First-principles data

F-terminated Si(110) (one F per surface Si atom), etch step (*Si)SiF3 + HF(g) → *SiH + SiF4(g) (HF breaking the last Si-Si back bond; once the site has reacted with 2 F2), computational cell spanning 1.25 nm² in the surface plane
functional: transition-state theory on HSE06-D3(BJ)//r²SCAN+rVV10 with a ωB97M-V cluster correction
remark: r2SCAN+rVV10 missed its lab check on barriers; a higher saddle may lie on the way; a lower path may exist
common logarithm of the rate in s⁻¹ per empty site for crossing the barrier from the gas at 1 Torr and 25 °C: -26.2
common logarithm of the rate in s⁻¹ per empty site for crossing the barrier from the gas at 1 Torr and 250 °C: -13.9
common logarithm of the rate in s⁻¹ per empty site for crossing the barrier from the gas at 1 Torr and 600 °C: -7.3
log₁₀[k(25 °C)/s⁻¹] for reaction from the adsorbed complex: -19.4

surface reaction SiHF₂_ads → SiF₂_ads + H_ads on single-crystal Ru(0001)
functional: harmonic transition-state theory on rev-vdW-DF2
remark: this method missed its lab check on barriers
log10 of the reverse rate constant in s⁻¹ at 300 °C, per site at unit coverages: 12.2

wurtzite AlN doped with 16.7% La on the cation sites, (0001) film, +1% biaxial strain, Al₄₀La₈N₄₈ SQS cell, homogeneous polarization switching via the h-BN-like structure
functional: r2SCAN
remark: the same calculation in r2SCAN+rVV10 missed its lab check; real films switch at far lower fields
forward-switching intrinsic Ec, from the steepest gradient of the energy–polarization path: 36.4 MV/cm
theoretical intrinsic coercivity from the steepest slope of the polarization-reversal path, backward: 34.7 MV/cm

bixbyite In₂O₃, Cu interstitial, at the chemical-potential limit giving the lowest formation energy, Δμ(Cu) = 0 eV (elemental reference)
functional: r²SCAN with HSE06 band edges
remark: a lower state may be missing; an unsure finite-size correction; not checked against measurements
ΔEf(q = +3) with the Fermi energy at the VBM: -1.89 eV

Ge(OH)₃-H oxidation at the Ge-H bond (oxidant: HO₂⁻, solvent: water), 1 M etchant, +3 explicit H2O, multi-step oxidation
functional: ωB97M-V/SMD//B3LYP-D4
remark: this method missed its lab check
ΔE_elec of the reactant complex vs. separated reactants: -61.1 kJ mol⁻¹
electronic energy of TS1 (Ge–O bond formation) relative to the isolated reactants: -43.6 kJ mol⁻¹
ΔEel(separated reactants → intermediate adduct): -70.7 kJ mol⁻¹
electronic energy of the product complex relative to the isolated reactants: -446.9 kJ mol⁻¹

two-atom system of uncharged S and Sr in free space, energies in the center-of-mass system, collision at zero impact parameter, lowest state found
functional: scalar-relativistic MP2
remark: not checked against measurements
closest-approach distance at 1000 eV: 0.530 Å
closest-approach distance at 3000 eV: 0.354 Å

the reaction Ta(NH3)Cl3* → Ta(HCl)(NH2)Cl2* on N-terminated ε-TaN(10-11)
functional: harmonic transition-state theory on RPBE//rev-vdW-DF2
log10(kf/s⁻¹) at 200 °C: -9.5
log10(kf/s⁻¹) at 300 °C: -5.8
log10(kf/s⁻¹) at 400 °C: -3.1
300 °C reverse rate constant, log10(k/s⁻¹): 4.9

gaseous Ni(OH)2, name: dihydroxonickel
functional: ωB97M-V//ωB97X-D3(BJ)
remark: the singlet is spin-contaminated, so the true gap is probably about twice this
singlet–triplet electronic energy gap (ES − ET): 0.55 eV

Al substituting for Co at the Σ9 (221)[1-10] symmetric tilt grain boundary in fluorite CoSi2, areal solute density 1/1.27 nm⁻²
functional: RPBE
remark: not checked against measurements
E_seg,min (from a substitutional site in bulk CoSi₂, negative if bound): -0.74 eV

the gas-phase dissociation GeHF3 → GeHF2 + F
functional: r²SCAN-D4//ωB97X-D3(BJ)
remark: not checked against measurements
0 K bond dissociation energy: 5.36 eV

the aqueous equilibrium [Ga(H2O)6]³⁺ + CH4N2O ⇌ [Ga(CH4N2O)(H2O)5]³⁺ + H2O, ligand, in any protonation state: urea
functional: ωB97M-V/C-PCM//B3LYP-D4 with no outer waters
remark: the same calculation in ωB97M-V/SMD missed its lab check
log K for binding at 25 °C: 5.8

phosphorus-doped oxide (PSG) with 1 P per 8 Si (Si₃₂P₄O₇₄ cell), one Ar atom, one amorphous cell, at its Si8P2O10 ring bottleneck, nearest atom 2.11 Å from the center in the gas-free matrix, minimum penetrant–matrix distance Ar–O 2.81 Å
functional: r²SCAN on r²SCAN+rVV10 geometries
remark: not checked against measurements; the glass is a bond-switching model
permeation barrier (highest point on the lowest-barrier path through the glass, relative to the free gas): 1.21 eV
percolation barrier for diffusion through the glass, measured from the deepest site: 1.24 eV

AlN(101̄0) (clean surface), F atom (in F4W; bonded to W; F-W 1.83 Å) of reacted WF6 (split into F4W (on Al and N) and 2 × F (on Al)), θ = 1.08 nm⁻²
functional: r²SCAN ΔSCF on r²SCAN+rVV10 geometries
remark: not checked against measurements; other products may be lower
F 1s binding energy shift relative to F bonded to W in gas-phase WF₆: -3.95 eV
F 1s initial-state shift vs. W-bound F in WF₆(g): -2.20 eV
F 1s final-state shift (screening part only) vs. W-bonded F in WF₆(g): -1.75 eV

Cu(111): cyclo[CH(O)CH₂CHCHCHCH₂CH₂CH]* → cyclo[CH₂CH₂CHCHCH₂CHCHCH]* + O*
functional: rev-vdW-DF2
length of the breaking O-C bond in the transition state: 2.04 Å
transition-state imaginary-mode wavenumber with immobile slab atoms, sign dropped: 436 cm⁻¹
net atomic Bader charges summed over the adsorbate in the transition state: -1.11 e
zero-point energy correction to the forward activation energy: -0.06 eV

clean cobalt (0001) surface, reaction [C2H3O2]* + MoCl5 → Cl* + [C2H3O2]MoCl4* at a full inhibitor layer of acetic acid (bound by AcOH → C2H3O2* + ½ H2; 6.8 per nm²), at a gas pressure of 10 Pa, in a 1.47 nm² simulation cell
functional: transition-state theory on r²SCAN+rVV10
remark: not checked against measurements; a chelated product may be lower; a product has no bond to the surface, and might desorb; an unconfirmed saddle; each molecule is taken to wait as the bound ion; the adsorbed precursor is ionized, so this holds only at about one per cell; the product can fall back, so it assumes a further step that takes 1 s; with estimated vibrations
log10 of the site-normalised net rate (s⁻¹) at 250 °C, parallel reactions not considered: -5.9
log10 of the site-normalised net rate (s⁻¹) at 400 °C, parallel reactions not considered: -2.5
log10 of the site-normalised net rate (s⁻¹) at 550 °C, parallel reactions not considered: -3.5

the aqueous cleavage of the Zr-O bond of Zr(OH)3-OZr(OH)3 (a cluster model of ZrO2) by NH3, 3 further explicit waters, etchant at 1 mol/L, a path on which the metal first binds the new group
functional: B3LYP-D4/C-PCM
remark: this method missed its lab check; the metal has fewer neighbors than in many solids, so may react far more easily than its film; the metal may hold too few waters; ωB97M-V's barriers on metals are below measured ones; forms with a further bridge, which can be much lower, were left out
Gibbs free energy at 25 °C of the upper point relative to the lower point (points taken from the ωB97M-V barrier): 63.9 kJ mol⁻¹

GaInZnO₄ (R3m), F interstitial, modeled as ordered, net charge -1 per defect, ignoring phonon scattering by free carriers, mean over all directions
functional: r²SCAN + T-matrix and Boltzmann transport
remark: this method missed its lab check on dopants that give free carriers; the defect's scattering is probably a little low; the real, disordered material conducts heat much less well
lattice contribution to the thermal conductivity at 300 K with 1 × 10¹⁷ defects per cm³: 24.8 W/(m K)
lattice component of the thermal conductivity at 300 K with 1 × 10¹⁸ defects per cm³: 24.7 W/(m K)
kL (300 K, defect conc. 1e19 cm⁻³): 24.2 W/(m K)
lattice thermal conductivity at 300 K for a defect concentration of 1 × 10²⁰ cm⁻³: 20.9 W/(m K)
phononic thermal conductivity at 300 K with 1 × 10²¹ defects per cubic centimetre: 12.8 W/(m K)

an adlayer of atomic Br on W(110), 1.14 nm² cell
functional: rev-vdW-DF2
electron work function at a surface coverage of 5.3 nm⁻²: 4.27 eV
mean Bader charge per adsorbate at 5.3 per nm²: -0.49 e
electron work function at a surface coverage of 7.0 nm⁻²: 4.43 eV
mean Bader charge per adsorbate at 7.0 per nm²: -0.47 e
electron work function at a surface coverage of 7.9 nm⁻²: 4.58 eV
mean Bader charge per adsorbate at 7.9 per nm²: -0.46 e

clean α-Al₂O₃(0001) surface, surface Al atom (bonded to 3 O, and to S of the adsorbate; 0.3 Å above the adsorbate-free surface's top heavy atom) beside intact adsorbed H2S, θ = 0.73 nm⁻²
functional: r²SCAN on r²SCAN+rVV10 geometries
remark: at best metastable, as a reacted form is lower
ground-state QTAIM charge of Al: 2.45 e
Bader charge on core-ionised Al, counting the hole's positive charge: 2.83 e

gas-phase dissociative ionization e⁻ + CH3CF=CH2 → CH2=CF + CH3⁺ + 2 e⁻, parent molecule: 2-fluoropropene
functional: PBE0-D3(BJ)//ωB97X-D3(BJ)
thermochemical reaction threshold ΔE(0 K): 14.44 eV

gaseous AlHF, name: fluorohydridoaluminium
functional: r²SCAN-D4//ωB97X-D3(BJ)
remark: not checked against measurements
IP_vert: 8.66 eV
vertical EA: 0.86 eV
EA_ad: 1.14 eV
VDE of the anion: 1.36 eV

non-crystalline In–Ga–Zn oxide with [In]:[Ga]:[Zn] = 3:1:2, O atom (bonded to 1 In, 1 Ga and 2 Zn; 3.71 Å from the defect) at interstitial H (charge +1; as a hydroxyl; nearest metals Zn at 2.3 Å, Zn at 2.3 Å, Zn at 2.5 Å, In at 2.6 Å and In at 2.7 Å)
functional: r2SCAN
remark: not checked against measurements; a learned potential made the glass; without the cell's charged background, about 0.2 eV higher per unit of positive charge; with the core hole its sign may differ
O 1s binding energy shift in the initial-state approximation, relative to the O mean in the pristine film: 0.52 eV
ΔEB(O 1s, initial state) with respect to the same site in the defect-free cell: 0.28 eV

substitutionally doped 2H-MoTe₂ (P63/mmc, Nb on Mo, site fraction 12.5%, N_Nb = 1.6×10²¹ cm⁻³), bulk layered material, ordered neutral dopants, lattice constants fixed at pristine r2SCAN+rVV10 values, SOC neglected
functional: HSE06 on r²SCAN+rVV10 geometries
remark: this method missed its lab check
computed ΔEg (undoped host, same hole density, jellium background): -0.039 eV

antipolar orthorhombic (Pbca) ZrO2 with Mg on 3.12% of the cation sites and compensating vacancies on 1.56% of the O sites, clamped to the polar phase's (001) plane at +1% biaxial strain, in its own lowest orientation, one quasi-random Zr31MgO63 cell
functional: r²SCAN+rVV10
effective coordination number of magnesium: 5.8
mean bond length at Mg sites: 2.140 Å
effective coordination number of zirconium: 6.7
mean bond length at Zr sites: 2.151 Å
effective coordination number of oxygen: 3.4
mean bond length at O sites: 2.149 Å